crystal & symmetry & case & theory & remark & distance from C to Si (the 2 nearest Si) [Å] & stretching force constant between C and Si (the 2 nearest Si) [eV/Å²] & distance from C to Ge (the nearest Ge) [Å] & stretching force constant between C and Ge (the nearest Ge) [eV/Å²] \\
\hline
zinc-blende GeSi & F-43m & interstitial C, ordered model, charge +1, 1 unpaired electron & DFT (PBEsol) & from a small supercell, whose images affect the defect strongly & 1.83 & 14.5 & 1.89 & 14.9 \\